DFT results

Crystal; Case; Functional; Remark; Result
vacant O site near the boundary between non-crystalline HfO₂ and non-crystalline In₃GaZn₂O₈; 0.4 Å into the amorphous HfO2 from interface 1, at a site bonded to 2 Hf + 1 In + 1 Zn; HISS; "one site in one model; includes a wider rearrangement of the stack; not converged with the cell's size; a lower structure may be missing; the same calculation in HSE06 missed its lab check"; trap energy ET − EV for the +2/0 transition, with respect to the a-In₃GaZn₂O₈ valence band 2.63 eV
indium vacancy with incorporated hydrogen near the interface between amorphous Al₂O₃ and the amorphous In₃GaZn₂O₈ beneath it; 2.3 Å into the amorphous In3GaZn2O8 from interface 1; TASK; "one site in one model; one charge is only metastable; the glass itself may hold the carrier; the defect moves or rebonds away from this site; includes a wider rearrangement of the stack; the same calculation in HSE06 missed its lab check"; trap energy ET − EV for the -1/-2 transition, with respect to the a-In₃GaZn₂O₈ valence band -0.05 eV